Simulation summary

r2SCAN on HSE06 geometries run on Hf1 O2 (Pca2₁), vacancy–lanthanum defect pair (v_O–La_Hf), charge 0, spin 1/2, on the O site with 3 Hf at a mean 2.10 Å, about C1 symmetry, nucleus: O with 4 Hf at 2.09 to 2.32 Å, 2.2 Å from the atom with the most spin (remark: the electron may be partly the host's own) finished: C_Q(¹⁷O) = -0.96 MHz, local spin population from Voronoi analysis = 0.084 electrons
rev-vdW-DF2 run on α-cristobalite SiO₂(101) with a single-silanol density of 4.9 nm⁻², band of the bend of OH bonded to Si (mixed with the Si-O stretch of OH bonded to Si; motion of the slab's own bonds; the lower in wavenumber of 2 such; one mode per cell) at the reacting site after the step O-H* + Hf(MeCp)2Me(OMe) → O-Hf(MeCp)Me(OMe)* + MeCpH, in-plane cell area of 1.6 nm² (remark: such values missed their lab check in r2SCAN+rVV10; the product may have lower forms) finished: harmonic frequency ω = 965 1/cm